DFT results

We ran DFT-HSE06 on CdCoRhTi in F-43m and found that its average DOS within approximately ±0.4 eV of the Fermi level is 0.194 states/eV per atom.